NbV₂B₆ in R3̄m by r2SCAN meta-GGA → formation energy from the elements -0.7 eV/atom
Y₄ZnC₂Bi in P6̄m2, (112̄0) facet, 3.6 Å thick film by DFT (PBEsol) → calculated E_gap 0.0 eV
MnRhNiGa in F4̄3m by HSE06 hybrid DFT (remark: doubtful: it includes the strain energy of another functional's geometry) → formation energy from the elements -0.7 eV/atom
Ti₃Rh₂NiGaAl₂ in Amm2, neutral Nᵢ defect, supercell of 27 atoms by SG4 → density of electronic states g(E) within roughly 0.4 eV on either side of the Fermi level 0.579 states/eV per atom
D03 Fe₃Ga, vanadium replacing iron (next to 4 Fe and 4 Ga), on 1 of 24 sublattice sites by DFT (PBEsol) (remark: doubtful) → lattice parameter a 5.676 Å, average distance from the dopant site to its 8 nearest neighbors 2.491 Å, relative change in volume per atom 0.514 %
H₈CdCuO₄Cl₄ in P1̄, neutral V_{H} defect (site 3 of 4), vs. pure elements, 36 atoms/cell by r2SCAN meta-GGA (remark: doubtful: it includes the strain energy of another functional's geometry) → energy of formation 2.6 eV
Ru₃PtAl₄ in R3̄m, neutral Al_{Ru} defect (8-fold site), vs. pure elements, 32 atoms/cell by r2SCAN meta-GGA → energy of formation 0.8 eV
Mg2Ir3Sb in P-3m1, (10-10) surface, 15.3 Å film by MS0 → density of electronic states g(E) within roughly 0.2 eV on either side of the Fermi level 0.373 states/eV per atom